Calculations on O interstitial in low-density amorphous InGaZnO$_4$ (5.24 g/cm³) (site with a peroxide configuration at q = 0, O–Ga = 1.86 Å and O–In = 2.18 Å on one O, O–Zn = 2.02 Å and O–In = 2.18 Å on the other) with DFT-r2SCAN (remark: a learned potential made the glass; not checked against measurements, and a related check on crystals missed; the RPA puts such levels lower in energy; one site in one model) yield a (2-/0) defect level below the bottom of the conduction band of 0.73 eV.